At the r2SCAN level, BeSi3Ta3V2 (Pnma, orthorhombic) shows a modulus of rigidity (G) of 132 GPa and an E-modulus of 328 GPa. At the r²SCAN+U level, CuN2O6 (Cmc2_1, orthorhombic) shows a modulus of rigidity (G) of 10 GPa and an E-modulus of 25 GPa. According to r2SCAN, SrCaY2Sc4Si4S4 (P21/m) has a modulus of rigidity (G) of 59 GPa and an E-modulus of 144 GPa. According to r2SCAN, B2FeSc (Pnma, orthorhombic) has a modulus of rigidity (G) of 148 GPa and an E-modulus of 349 GPa. At the r²SCAN+rVV10 level, BeCrO4 (I-4, tetragonal) shows a modulus of rigidity (G) of 19 GPa and an E-modulus of 40 GPa. At the r²SCAN+rVV10 level, O7RuSi8Sr24 (P-1, triclinic) shows a modulus of rigidity (G) of 29 GPa and an E-modulus of 71 GPa. According to r2SCAN, Be3Te4Zn (P3m1, trigonal) has a modulus of rigidity (G) of 36 GPa and an E-modulus of 89 GPa. Experiment gives UN (Fm-3m) a shear modulus of 97 GPa. Experiment gives UN (cubic, Fm-3m) a Young's modulus of 265 GPa (300 to 700 K). At the r²SCAN+rVV10 level, UN (R-3m) shows a modulus of rigidity (G) of 93 GPa and an E-modulus of 242 GPa.